Formula	Space group	System	Method	Remark	Result
GeSe₂ glass	-	reaction Ge-Se + H2O → Ge-OH + H-Se of one molecule with one Ge-Se bond, scission of a representative 2.39 Å bond, with 4 Se around the attacked germanium and 2 Ge subtending 78° at the leaving selenium	r²SCAN+rVV10	not checked against measurements; a learned potential made the glass	ΔE(free molecule + empty glass → pre-reaction complex) -0.40 eV
Co_Ni substitutional defect at the (011) twin boundary in MnP-type NiSi	-	one impurity atom per 0.66 nm²	DFT-PBEsol	not checked against measurements	solute-induced change in the work of separation per solute atom in the Rice-Wang model, lowest-energy site on either fracture surface (negative = embrittling) 0.20 eV
interstitial O near the HfSiO₄/Si(001) interface	-	depth 0.5 Å into Si measured from interface 2, the lower Si(001) face facing HfSiO₄, 3 Si bonding partners at charge +2, 2 Si at charge -2	DFT-HSE06	one site in one model; its depth differs with its charge	net spin polarization N↑ − N↓ in charge state +1 1 μ_B; d(O–Si), shortest bond of the O atom, q = +1 1.636 Å; IAO-based partial atomic charge on O at total charge +1 -0.88 e; Hirshfeld spin population of the most spin-polarized atom, Si, charge state +1 0.41 μ_B
p(2×2)-O/Ir(111) (0.25 ML, fcc hollow)	-	C atom (in C10H28N5Ta; bonded to N, and to 3 Ir of the surface) of reacted Ta(NMe2)5 (split into C10H28N5Ta (on Ir and O) and 2 × H (on Ir)), 0.98 nm⁻² coverage	PBEsol ΔSCF on r²SCAN+rVV10 geometries	not checked against measurements; other products may be lower	C 1s XPS chemical shift vs. C bonded to 3 H and N in gas-phase Ta[N(CH3)2]5 (adsorbate-free surface work function added) -0.01 eV
Ta at the Σ = 5 (310)[001] symmetric tilt grain boundary in bcc W	-	replacing W, 6.3 solute atoms per nm²	PBEsol + Landauer transport	the same calculation in r2SCAN missed its lab check on pure metals' clean boundaries; may not be converged	segregation-induced change in GB specific resistance 0.27 fΩ m²; resistance-area product 1.30 fΩ m²; average probability of electron reflection 55.3 %; Landauer conductance divided by cross-sectional area 0.4248 ×10¹⁵ S/m²
PH₃ on α-Al₂O₃(0001) after chlorination, with terminal Cl at 5.1/nm² and bridging OH at 5.1/nm²	-	molecularly adsorbed at 0.73 per nm²	r²SCAN+rVV10	-	surface deformation energy 0.29 eV; adsorbate distortion energy 0.05 eV; interaction energy between the distorted adsorbate and distorted surface -0.77 eV; ΔEc,nl on adsorption (nonlocal dispersion term) -0.21 eV; ZPE change on adsorption 0.09 eV; maximum adsorbate vibrational wavenumber (harmonic approximation) 2483 1/cm
carbon	Fd-3m, No. 227	decohesion at a (111) layer of interstitial hydrogen atoms, 36.48 H atoms/nm² (2 per primitive in-plane cell), charge-neutral supercell, cleaved between atomic layers 1.54 Å apart	DFT-r2SCAN	the guests by themselves already part the crystal	traction at a rigid opening displacement of 0.25 Å 0.44 GPa; traction at a rigid opening displacement of 0.45 Å 0.46 GPa; traction at a rigid opening displacement of 0.65 Å 0.46 GPa; traction at a rigid opening displacement of 0.9 Å 0.50 GPa; traction at a rigid opening displacement of 1.4 Å 0.33 GPa; traction at a rigid opening displacement of 2.2 Å 0.15 GPa
GaF3(01-12) at its fivefold site	-	ligand transfer F* + SiCl(CH3)3 → Cl* + SiF(CH3)3, which hands Cl to a top Ga atom (originally bonded to 5 F), 2.01 nm² cell	HSE06-D3(BJ)//r²SCAN+rVV10	r2SCAN+rVV10 missed its lab check on barriers; a lower path may exist	forward activation barrier starting from the adsorbed reactant 0.62 eV; transition-state energy vs. reactants at infinite separation -0.52 eV; reverse barrier height referenced to the adsorbed products 0.86 eV
monoclinic HfO₂(-111), hydroxylated with 2.3 nm⁻² terminal OH, 2.3 nm⁻² bridging OH and 2.3 nm⁻² H₂O	-	reaction O-H* + GaMe3 → O-GaMe2* + CH4 (first ligand exchange), surface supercell of 1.31 nm²	RPBE//r²SCAN+rVV10	r2SCAN+rVV10 missed its lab check on barriers	saddle-point energy relative to the separated reactants 0.76 eV; Eb,rev referenced to the adsorbed products 1.92 eV
asymmetric 52.2° Σ75 (3 -4 0)/(2 -11 10) grain boundary of CsCl-type NiAl with interstitial oxygen	-	site at rank 3 of 141 in descending stability according to a machine-learned interatomic potential, solute atoms per area 0.81 nm⁻²	RPBE	not checked against measurements; counted from an added atom in the bulk, though it's lower there on a host's site; may depend on the cell's size	segregation energy from an interstitial site in bulk NiAl (negative if bound) -1.71 eV
a-InZnO (In:Zn = 1:5)	-	O atom (bonded to 1 In and 3 Zn; 3.25 Å from the defect) at interstitial H (charge +1; as a hydroxyl; nearest metals In at 2.5 Å, Zn at 2.5 Å, Zn at 2.6 Å, Zn at 2.8 Å and Zn at 2.8 Å)	DFT-r2SCAN	not checked against measurements; a learned potential made the glass; includes a lasting rearrangement of the glass; without the cell's charged background, about 0.2 eV higher per unit of positive charge; with the core hole its sign may differ	ΔEB(O 1s, initial state) with respect to the pristine-film O average 0.02 eV; defect-induced initial-state shift in the O 1s binding energy of the same atom 0.34 eV
aqueous [Fe(C2H7NO)(OH)(H2O)2]⁺	-	distorted trigonal bipyramidal, quintet, ligand bound by 1 alcohol OH and 1 amine N, protonated at coordinated alcohol O; ligand, in any protonation state: ethanolamine	B3LYP-D4/C-PCM with no outer waters	-	internuclear distance between the most positively charged H and the O bonded to it 0.971 Å; zero-point vibrational energy (ZPVE) 423.0 kJ mol⁻¹; CN of Fe 5
clean Al(111)	-	band of the symmetric Ru-Al stretch of Al bonded to eight Al and Ru (mixed with the motion of the slab's own bonds; one mode per cell) at the reacting site after the step RuCp2 → Ru(C5H5)* + C5H5*, simulation cell of 1.1 nm²	r²SCAN+rVV10	the product may have lower forms; less sure, as it couples to atoms that were held	contrib. of named motion to band 53 %
quartz (silicon dioxide)	P3₂21, No. 154	Cd incorporated on the Si sublattice, charge +1, spin 3/2, about C1 symmetry, nucleus: O with 1 Si at 1.67 Å and 1 Cd at 2.36 Å, 2.78 Å from the atom with the most spin, mean of 2 alike	PBEsol on HSE06 geometries	a lower, rearranged state exists	isotropic ¹⁷O HFCC -8.80 MHz; ¹⁷O anisotropic hfi parameter (A∥ − a)/2 -32.7 MHz; eQV_zz/h at the ¹⁷O nucleus -9.74 MHz; Voronoi atomic spin population ρ 0.677 electrons
the reaction CoCl2* → CoCl* + Cl* on Si-terminated CoSi2(111) precovered with 9.0 Cl per nm²	-	1.12 nm² cell	optB88-vdW//rev-vdW-DF2	the same calculation in rev-vdW-DF2 missed its lab check on clean surfaces' barriers; the saddle has no imaginary mode on a rigid slab; the surface itself rearranges; the layer rearranges into a higher form than its reference, and a lower one may exist; may include a further rebuilding of the surface; any barrier to entering the layer is left out; the saddle is mainly another motion than the bond's breaking	TS energy vs. gas-phase reactant -0.25 eV
Zr₂Al₂O₇ glass	-	reaction Al-O + H2 → Al-H + H-O of one molecule with one Al-O bond, single site picked for low TS energy, d(Al–O) = 1.86 Å, attacked Al coordination 5 O, leaving O coordination 2 Al + 2 Zr, angles to the bond at that O = 90°, 132°, 140°	transition-state theory on r²SCAN+rVV10	not checked against measurements; a learned potential made the glass; the search is unsure in glasses with a metal; rough, as the saddle's unstable mode wasn't resolved; no tunnelling or back reaction	log₁₀ k (k in s⁻¹, from the reactant complex, 400 °C) 10.6; log₁₀ k_eff (effective rate per bond in s⁻¹, equilibrium with 1 bar gas, 400 °C) -4.1; log₁₀ k (k in s⁻¹, from the reactant complex, 900 °C) 11.6; log₁₀ k_eff (effective rate per bond in s⁻¹, equilibrium with 1 bar gas, 900 °C) 0.3
HF-mediated Sn–O bond scission in the SnO₂ model cluster SnF₃-OSn(OH)₃ in water	-	3 additional explicit waters, etchant concentration 1 mol/L, via initial coordination of the entering group to the metal	PBE0-D3(BJ)/SMD//B3LYP-D4	this method missed its lab check; includes the metal's uptake of water; the metal may hold too few waters; forms with a further bridge, which can be much lower, were left out	G_rel of the reactant complex (RC) at 25 °C, with the infinitely separated reactants set to zero -126.3 kJ mol⁻¹; Gibbs free energy difference ΔG at 25 °C of transition state 1 (Sn-F formation accompanied by H transfer) with respect to the sum of the isolated reactants -85.5 kJ mol⁻¹; G(intermediate) − G(separated reactants) at 25 °C (bond intact, new non-aqua ligand on the metal) -156.8 kJ mol⁻¹; ΔG_TS2 relative to the free reactants (Sn-O breaking, T = 25 °C) -91.5 kJ mol⁻¹; ΔG of the product complex vs. separated reactants (25 °C) -133.7 kJ mol⁻¹
rhombohedral lanthanum aluminum oxide	R-3c, No. 167	Sr incorporated on the La sublattice paired with Hf incorporated on the Al sublattice, minimum-energy configuration at every charge state	DFT-HSE06	rough, as the host's stress is far from linear; not checked against measurements	Ω_rel for q = +2 with EF at the valence-band maximum 17.8 Å^3; relaxation volume in charge state +2 with the Fermi level at the conduction band minimum 14.8 Å^3
amorphous phase of PtAl₂	-	prepared by melt quenching, static atoms	r²SCAN + Kubo-Greenwood on PBEsol geometries	this method missed its lab check on glasses; a learned potential made the glass	residual resistivity 163 μΩ·cm
a-InGaO (In:Ga = 1:2)	-	O atom (bonded to 2 In and 2 Ga; 2.72 Å from the defect) at an O vacancy holding two H (charge 0; as two H on metals; the missing O was bonded to 3 Ga; nearest metals Ga at 1.9 Å, Ga at 2.3 Å, Ga at 2.4 Å, Ga at 2.9 Å and Ga at 3.0 Å)	DFT-r2SCAN	such values missed their lab check; a learned potential made the glass	oxygen-17 quadrupolar coupling C_Q -1.54 MHz; asymmetry parameter η of the electric field gradient tensor 0.65
amorphous Ga-Zn oxide (Ga:Zn = 1:2)	-	O atom (of a hydroxyl; neighbours Zn at 2.05 Å (which has 3 O), Zn at 2.08 Å (5 O), Zn at 2.16 Å (5 O); H at 0.968 Å; 0.97 Å from the defect) at interstitial H (charge -1; as a hydroxyl; nearest metals Zn at 2.2 Å, Zn at 2.4 Å, Zn at 2.4 Å, Zn at 2.4 Å and Zn at 2.7 Å)	LAK ΔSCF on r²SCAN geometries	a learned potential made the glass; metals trap two of the electrons, and in HSE06 such forms are almost never as stable as charge +1; includes a lasting rearrangement of the glass; without the cell's charged background, about 0.2 eV higher per unit of positive charge	O 1s XPS binding energy shift vs. the mean over O atoms in the defect-free film 1.20 eV
CaAu2	Imma	-	LAK	not checked against measurements	areal ballistic conductance for transport normal to the (001) plane 0.478 ×10¹⁵ S/m²; areal ballistic conductance for transport normal to the (100) plane 0.507 ×10¹⁵ S/m²; areal ballistic conductance for transport normal to the (010) plane 0.354 ×10¹⁵ S/m²; areal ballistic conductance for transport normal to the (110) plane 0.497 ×10¹⁵ S/m²; areal ballistic conductance for transport normal to the (101) plane 0.504 ×10¹⁵ S/m²; areal ballistic conductance for transport normal to the (011) plane 0.422 ×10¹⁵ S/m²
amorphous In-Ga-Zn oxide (In:Ga:Zn = 3:1:1)	-	O atom (bonded to 2 In and 2 Ga; to 2 In and 1 Ga without the defect; 3.46 Å from the defect) at interstitial H (charge -1; as a hydroxyl; nearest metals Ga at 2.5 Å, In at 2.7 Å, Ga at 2.7 Å, In at 2.9 Å and Ga at 3.1 Å)	DFT-r2SCAN	such values missed their lab check; a learned potential made the glass; it may ionize in a larger cell; metals trap two of the electrons, and in HSE06 such forms are almost never as stable as charge +1; includes a lasting rearrangement of the glass	oxygen-17 quadrupolar coupling C_Q 3.78 MHz; asymmetry parameter η of the electric field gradient tensor 0.75
rutile TiO2	P42/mnm	Ir on Ti's site, net spin 0 μB at charge -1 and 1 μB at charge -2	DFT-HSE06	depends on the cell's size; the host also self-traps holes; from an extrapolated curve; such barriers missed their lab check, and real ones can be far lower	hole capture barrier from Marcus theory (initial charge state -2) 1.47 eV
zircon-type ZrSiO₄	-	Ce incorporated on the Si sublattice	DFT-HSE06	less sure for a partly filled d or f shell; a charge may not be stable; the host's gap may be too narrow; not checked against measurements	acceptor ionization energy (0/−) 4.57 eV; (0/−) CTL below the CBM 1.89 eV
atomic O adsorbed on Al/Co-terminated CoAl(110) precovered with 3.3 Al(CH3) per nm²	-	0.91 nm² cell	RPBE//rev-vdW-DF2	the same calculation in rev-vdW-DF2 missed its lab check on clean surfaces; the program warned about an electronic state	energy of formation from H₂O(g) and H₂(g) -0.46 eV; adsorption energy difference from the bare surface (positive if weaker) -0.15 eV
lone Si adatom on W-terminated WC(0001) with nothing else adsorbed	-	-	transition-state theory on rev-vdW-DF2 with r²SCAN+rVV10's prefactor	the same calculation in r2SCAN+rVV10 missed its lab check on barriers	per-path rate constant for hopping in the lowest-barrier direction at 25 °C 400000 s⁻¹; per-path rate constant for hopping in the lowest-barrier direction at 100 °C 1e+07 s⁻¹; per-path rate constant for hopping in the lowest-barrier direction at 250 °C 4.1e+08 s⁻¹; per-path rate constant for hopping in the lowest-barrier direction at 400 °C 3.2e+09 s⁻¹
atomic N on Co(0001)-(1×1)-H (H in fcc hollows)	-	coverage 1.19 per nm², reacted: NH (with H from the surface, on Co)	r²SCAN+rVV10	not checked against measurements; other products may be lower	reactive adsorption energy from the gas (negative if exothermic) -4.75 eV
clean Cu(110)	-	band of the symmetric N-C stretch of CH3 bonded to N (one mode per cell) at the reacting site after the step SiMe3(NMe2) → SiMe3* + NMe2*, simulation cell of 1.1 nm²	rev-vdW-DF2	such values missed their lab check in r2SCAN+rVV10; the product may have lower forms	harmonic vibrational wavenumber ν̃ 911 1/cm
isolated Pb adatom on TiN(111) with O adsorbed at full coverage on the would-be N sites of the next layer	-	-	r²SCAN+rVV10	this method missed its lab check on metal adatoms; an idealized termination	ΔE_ads from the free atom (negative = exothermic) -2.654 eV
gaseous Ta(SiMe3)F4	-	name: tetrafluoro(trimethylsilyl)tantalum	G0W0@ωB97X-D3(BJ)//ωB97X-D3(BJ)	not checked against measurements	BE of occupied level 13 (levels counted from the highest, degeneracies grouped) 15.5 eV; BE of occupied level 14 (levels counted from the highest, degeneracies grouped) 16.0 eV; BE of occupied level 15 (levels counted from the highest, degeneracies grouped) 16.2 eV; BE of occupied level 16 (levels counted from the highest, degeneracies grouped) 16.2 eV; BE of occupied level 17 (levels counted from the highest, degeneracies grouped) 16.8 eV; BE of occupied level 18 (levels counted from the highest, degeneracies grouped) 17.0 eV
Ti_1 on Ru(10-10)	-	-	r²SCAN+rVV10	this method missed its lab check on metal adatoms; the slab's magnetism may be an artefact	ΔE_ads from the free atom (negative = exothermic) -6.055 eV